DFT results

We ran r2SCAN on a (010)-oriented surface of Zn<sub>2</sub>Pb<sub>3</sub>S<sub>5</sub> in #12 (film thickness 6.1 Å) and found that its IP is 5.15 eV.

When ZrCoC in P-62m is calculated with HSE06, the density of electronic states g(E) within roughly 0.4 eV on either side of the Fermi level is 0.208 states/eV per atom, the spin polarization P close to the Fermi level is 23.80 % and the largest local spin magnetic moment μ<sub>spin</sub> is 1.651 μB.

We ran SevenNet-0 (machine-learned potential) on Ru<sub>2</sub>CaO<sub>6</sub> in #162 and found that its volume per atom is 13.1 Å3/atom.

We ran r²SCAN+rVV10 on AlCu<sub>4</sub>Ti<sub>3</sub> in #25 and found that its density of electronic states g(E) within roughly 0.4 eV on either side of the Fermi level is 0.626 states/eV per atom.

When ordered In<sub>2</sub>Te<sub>0.5</sub>S<sub>0.5</sub> in #12 is calculated with BLYP, the E<sub>form</sub> is -0.37 eV atom⁻¹.

When Y8Ti in I4/mmm is calculated with PET-MAD-S 1.6 (machine-learned potential), the E<sub>form</sub> is 0.16 eV atom⁻¹.

We ran vdW-DF2 on WP in #187 and found that its density of electronic states g(E) within roughly 0.4 eV on either side of the Fermi level is 0.403 states/eV per atom.

We ran HSE06 on S substituting for O (next to 2 La and 3 Y) in LaY4LuO9 in Cm (1 in 27) and found that its computed maximum bandgap in the neighbourhood of the Fermi energy is 5.034 eV and its computed occupied-unoccupied gap is 5.034 eV.

We ran rVV10 on a nanosheet of TaS<sub>5</sub> in #11 (layer number N = 1) and found that its cleavage energy is 0.34 J/m^2.

We ran LDA on a Se<sub>Te</sub> center (site 5 of 7) in Zn<sub>2</sub>Cd<sub>5</sub>Te<sub>7</sub> in #160 (site fraction 1/21) and found that its computed maximum bandgap in the neighbourhood of the Fermi energy is 0.417 eV and its computed occupied-unoccupied gap is 0.417 eV.

When a Hf<sub>Al</sub> center in 3C-AlN (Hf doping level: 6.25%) is calculated with TASK (remark: doubtful), the net spin magnetisation per cell is 0.180 μB and the largest local spin magnetic moment μ<sub>spin</sub> is 0.042 μB.

We ran HSE06 on a Cl<sub>O</sub> center (site 4 of 5) in W<sub>2</sub>LaRbO<sub>8</sub> in #12 (site fraction 1/16) (remark: doubtful: two programs disagree under PBEsol) and found that its largest local spin magnetic moment μ<sub>spin</sub> is 0.394 μB.

We ran HSEsol on a (100)-oriented surface of Sc<sub>4</sub>GeO<sub>8</sub> in #12 (film thickness 5.0 Å) and found that its IP is 7.17 eV.

When Ga<sub>2</sub>Mg<sub>2</sub>S<sub>2</sub>Se<sub>3</sub> in #164 is calculated with r²SCAN+rVV10, the m<sub>e</sub>* is 0.17 m_e.

We ran PBEsol+D3(BJ) on a neutral Mg<sub>Zn</sub> center (site 1 of 2) in ordered Mg<sub>0.5</sub>Zn<sub>0.5</sub>O in #113 (32-atom host supercell, chemical potentials taken from the elemental phases) (remark: doubtful: it includes the strain energy of another functional's geometry) and found that its E<sub>form</sub> is -2.43 eV.

We ran r2SCAN on a neutral Ba vacancy in BaAg2GaGe in P4/nmm (30-atom cell) and found that its average outward breathing displacement of the defect's nearest neighbours is -0.069 Å and its max. displacement of host atoms is 0.215 Å.

When a neutral C vacancy in Ti2CF2 in P-3m1 (35-atom cell) is calculated with LDA, the density of electronic states g(E) within roughly 0.4 eV on either side of the Fermi level is 0.449 states/eV per atom.

We ran optB88-vdW on a Sb<sub>Ge</sub> center (6-fold site) in Mg<sub>4</sub>Ca<sub>3</sub>Ge<sub>4</sub> in #12 (site fraction 1/12) and found that its density of electronic states g(E) within roughly 0.4 eV on either side of the Fermi level is 0.178 states/eV per atom.

When Sn<sub>2</sub>AuPd<sub>9</sub> in #123 is calculated with r2SCAN, the density of electronic states g(E) within roughly 0.4 eV on either side of the Fermi level is 0.727 states/eV per atom.

We ran rVV10 on TaHf<sub>2</sub>Se<sub>6</sub> in #148 and found that its C33 is 48.28 GPa, its C44 is 12.93 GPa and its Poisson's ratio (Hill) is 0.234.

We ran r2SCAN on WPt3Cu2 in P4/mmm and found that its length of lattice vector a is 2.784 Å, its unit-cell parameter c is 10.93 Å, its D<sub>calc</sub> is 17.58 g/cm^3, its mean nearest-neighbour distance is 2.661 Å and its shortest interatomic distance is 2.616 Å.

We ran LDA on a (100)-oriented surface of MnZr<sub>2</sub>Hf<sub>3</sub> in #65 (film thickness 9.7 Å) and found that its density of electronic states g(E) within roughly 0.2 eV on either side of the Fermi level is 1.370 states/eV per atom.

We ran r²SCAN+SOC on the (001) surface of Zr5S2 in C2/c (9.6 Å film) (remark: doubtful: it includes the strain energy of another functional's geometry) and found that its surface energy σ is 1.69 J/m^2.

When a (100)-oriented surface of HfGe<sub>2</sub>BiO<sub>8</sub> in #119 (film thickness 3.4 Å) is calculated with LDA (remark: doubtful: it includes the strain energy of another functional's geometry), the surface energy σ is 1.05 J/m^2.